Pd5Au4Sn (Cmmm) was studied in DFT-PBEsol, where its shear modulus G equals 46 GPa and its Young's modulus (Y) equals 129 GPa.

KLiNi6Sb2O12 (C2/m) was studied in r2SCAN+U, where its shear modulus G equals 34 GPa and its Young's modulus (Y) equals 88 GPa.

CuPd(HCO3)(NO3)3 (P21) was studied in r2SCAN+U+rVV10, where its shear modulus G equals 10 GPa and its Young's modulus (Y) equals 25 GPa.

Within DFT-PBEsol, AcSi2 (P6/mmm) is found to have a shear modulus G of 25 GPa and a Young's modulus (Y) of 67 GPa.